Simulation summary

compound; symmetry; system; theory; remark; result
Li4OBr2; I4/mmm; +1.5% [110] uniaxial strain; r2SCAN; -; "strain energy Es 0.683 meV per atom; stress along the uniaxial loading direction (positive for tension) 0.964 GPa"
NaCa2AsO; P4/mmm; -; B3PW91; -; calculated energy gap 2.15 eV
PbHg4S4Se; R3m; -; HSE06; -; calculated energy gap 0.81 eV
CuBS2; I-42d; +1% [110] uniaxial strain; r2SCAN; -; mean transverse strain ε_trans -0.251 %
Ca2AuGa3; Cm; -; SG4; -; atomic volume 20.7 Å^3/atom
RbAsH2; Imm2; -; PBEsol; -; static dielectric constant ε0 6.3
ScGaO3; R-3; -; PBEsol; -; atomic volume 10.6 Å^3/atom
In2AlP2N; Cm; -; LDA; doubtful: it includes the strain energy of another functional's geometry; formation energy from the elements -0.42 eV per atom
monoclinic barium bismuthate; C2/m; biaxially strained by -2% in the (001) plane; r2SCAN; -; "longest O–neighbour distance in the first coordination sphere 2.289 Å; ε⊥ (normal to the (001) plane) 1.920 %"
LaSbS2F2; Pmn21; biaxially strained by +1.5% in the (001) plane; TASK; -; calculated smallest direct gap 2.625 eV
Ti4TaWAl6; C2/m; -; PBEsol; without LO-TO splitting; highest Γ-point phonon frequency 342 cm⁻¹
Al4N2PSb; Cm; -; HSE06; -; formation energy from the elements -0.42 eV per atom
half-Heusler TiRhBi; -; -; r2SCAN; -; bulk elastic modulus 138 GPa
ordered W0.5Mo0.5; P42/mmc; -; r2SCAN; -; atomic volume 16.0 Å^3/atom
MgGa2SeS2Te; P1; -; r2SCAN; -; "minimum optical phonon frequency ω_min at the Γ point (imaginary modes negative) 75.83 cm⁻¹; average electronic part of the relative permittivity 5.791; direction-averaged n(0) 2.406"
Au2SiS3; Cmc21; at the lattice parameters of Ag2SiS3; PBEsol; -; calculated energy gap 1.24 eV
CsMgZnBO3Br2; R3; -; PBEsol; -; bulk elastic modulus 34 GPa
CaZnGe; P63/mmc; -; r2SCAN; -; calculated energy gap 0.00 eV
ordered BaHf0.75Zr0.25O3; P4/mmm; -; PBEsol; -; static dielectric constant ε0 57.1
Zn3CoN; P4/mmm; +2% [001] uniaxial strain, lateral dimensions fixed; r2SCAN; without LO-TO splitting; highest Γ-point phonon frequency 650 cm⁻¹
ordered Cd0.2Zn0.8S0.6Te0.4; Imm2; -; r2SCAN; -; minimum optical phonon frequency ω_min at the Γ point (imaginary modes negative) 37.00 cm⁻¹
Ga3NPSb; P3m1; +0.75% shear, axes [0001] and [11-20]; PBEsol; -; "N(E) within ~0.2 eV of EF 0.179 states/eV per atom; strain energy Es 0.100 meV per atom; shear stress component 0.221 GPa"
LiAlSiO4; I-4; -; PBEsol; -; "shear modulus (VRH average) 39.50 GPa; E_Hill 98.51 GPa; C11 102.0 GPa; C12 28.33 GPa; C13 56.30 GPa"
Rb2KTlCl4; P2/m; -; HSE06; -; mean Cl-site bond distance (CN = 6) 3.274 Å